{"compound": "freestanding (100)-oriented ZrO₂ thin film 6 cation layers thick, cut from the ferroelectric orthorhombic Pca2_1 phase", "system": "c as the polar axis, uptake of 1 HCl per surface in a 26 Å² cell", "method": "r2SCAN+rVV10", "remark": "not checked against measurements", "(d_1,2 − d_bulk)/d_bulk for cation planes numbered from the surface (mean over both sides of the slab) [%]": 0.7, "(d_2,3 − d_bulk)/d_bulk for cation planes numbered from the surface (mean over both sides of the slab) [%]": 0.5, "(d_3,4 − d_bulk)/d_bulk for cation planes numbered from the surface (mean over both sides of the slab) [%]": 0.4}